First-principles data

potassium manganate(VII) (KMnO₄) in I4₁/a | r2SCAN+rVV10 | formation energy from the elements -1.59 eV/atom [experimental value: KMnO4 (Pnma): formation enthalpy -837.2 kJ/mol (298.15 K)]
RhIrO4 in Cmmm | DFT (r2SCAN) (remark: the magnetic order is undecided) | magnetization M 0.07 Bohr magnetons per atom